DFT results

Mn2CrTiS6 (R3) | SevenNet-0 (machine-learned potential) (remark: not the ground state) | lowest zone-center optical phonon frequency (negative if imaginary): 51.07 cm^-1